DFT results

## amorphous InGaZnO4, In atom (bonded to 5 O; to 6 O without the defect; 2.28 Å from the defect) at an O vacancy (charge 0; the missing O was bonded to 3 In and 1 Zn; nearest metals In at 1.7 Å, Zn at 1.7 Å, In at 2.3 Å, In at 2.6 Å and Ga at 3.6 Å)
LAK on r2SCAN geometries results
remark: such values missed their lab check, which had only other elements; a learned potential made the glass; the sign means little, as η is near 1
nuclear quadrupole interaction constant C_Q(¹¹⁵In): -195 MHz